Calculated properties

- otherwise H-covered Si(001)-2×1, reaction Si2H5* → SiH* + SiH4(g) (elimination from an adsorbed fragment; the group's SiH3 leaves with one of its own H atoms) at the two atoms of one dimer (Ge-Si2H5 and Ge-H), 2.36 nm² cell: transition-state theory on r2SCAN+rVV10 (remark: not checked against measurements; the products lie above the transition state) log10(k/s⁻¹) from the start of the reaction path at 400 °C -0.4, log10(k/s⁻¹) from the start of the reaction path at 600 °C 2.9, log10(k/s⁻¹) from the start of the reaction path at 800 °C 4.9, log10(k/s⁻¹) from the start of the reaction path at 1000 °C 6.3
- 2×1 reconstruction of the clean Si(001) surface, reaction GeH4(g) → GeH3* + H* (dissociative adsorption) at neighbouring atoms of two dimers in one row (bare Si and bare Si), 2.36 nm² cell: transition-state theory on r2SCAN+rVV10 (remark: this method missed its lab check on barriers) log k (base 10, s⁻¹) referenced to the adsorbed state, T = 800 °C 11.1, log k (base 10, s⁻¹) referenced to the adsorbed state, T = 1000 °C 11.3